[r²SCAN] Au5Ag2In6Sb2 (No. 1): lattice parameter along the a axis = 4.543 Å, b lattice parameter = 6.628 Å, c = 12.41 Å
[r²SCAN] YVN2 (No. 194): lattice parameter along the a axis = 3.098 Å, c = 10.71 Å
[r²SCAN] HfZrNbN3 (No. 187): lattice parameter along the a axis = 3.096 Å, c = 16.49 Å
[HSE] ZrGeO4 (No. 141), S on the O site, 1 out of 24: lattice parameter along the a axis = 6.770 Å, c = 6.304 Å, mean shortest interatomic distance from the doping site = 2.073 Å, ΔV/V (per-atom volumes) = 2.797 %
[r²SCAN] MgGeP2 (I-42d), Cd substituting for Ge, 1 in 8: lattice parameter along the a axis = 5.724 Å, c = 10.92 Å, avg. dopant–NN distance (4 neighbors) = 2.548 Å, ΔV/V (per-atom volumes) = 1.746 %
[GGA-PBEsol] RbLiSe (No. 129): lattice parameter along the a axis = 4.562 Å, c = 7.436 Å
[r²SCAN] Mn3GeC (R-3m), Sb substituting for Ge, 1 in 7: lattice parameter along the a axis = 5.722 Å, c = 7.002 Å, avg. dopant–NN distance (12 neighbors) = 2.930 Å, ΔV/V (per-atom volumes) = 0.644 %
[GGA-PBEsol] K3PtH5 (P4/mbm): lattice parameter along the a axis = 7.292 Å, c = 5.662 Å